[ωB97M-V/SMD//B3LYP-D4] third intermediate in the aqueous cleavage of the Si-Si bond of SiF3-Si(GeH3)3 (a cluster model of SiGe) by OH⁻, 3 further explicit waters, etchant at 1 mol/L, associative path; at this point: with the bond broken and a new group on the center: net atomic charge of the silicon centre from intrinsic atomic orbitals = 2.03 e, leaving-silicon IAO charge = -0.36 e
[ωB97M-V/SMD//B3LYP-D4] the second intermediate in the aqueous cleavage of the Si-Ge bond of SiH2(OH)-GeH3 (a cluster model of SiGe) by OH⁻ with N(CH3)4⁺, 3 further explicit waters, etchant at 1 mol/L, its parts already together, associative path; at this point: with the bond broken and a new group on the center: net atomic charge of the silicon centre from intrinsic atomic orbitals = 1.36 e, leaving-germanium IAO charge = -0.40 e